- Si diffusion within the Σ5 symmetric tilt grain boundary with (210) boundary plane and [001] tilt axis in fcc Ir: PBEsol (remark: the same calculation in r2SCAN missed its lab check) Si_Ir–V_Ir pair migration barrier along [001] 1.44 eV, Si_Ir–V_Ir pair migration barrier along [1-20] 2.25 eV, Em^[001] (Si interstitial/interstitialcy) 1.86 eV, Em^[1-20] (Si interstitial/interstitialcy) 2.34 eV